compound	system	method	remark	Em(Co_Cu–V_Cu) along [1̄01] [eV]	Em(Co_Cu–V_Cu) along [12̄1] [eV]	barrier to cobalt migration by an interstitial or interstitialcy mechanism along [1̄01] [eV]	barrier to cobalt migration by an interstitial or interstitialcy mechanism along [12̄1] [eV]
Co diffusion along the coincidence-site-lattice interface between Cu(111) and Al-terminated α-Al₂O₃(0001)	matched at 13:4 surface cells, rotated by 13.9°, Al2O3 strained by -4.2% and -4.2%	r²SCAN	this method missed its lab check; an idealized interface; the cell's two interfaces act on each other across the thin layer	1.68	1.68	1.20	1.20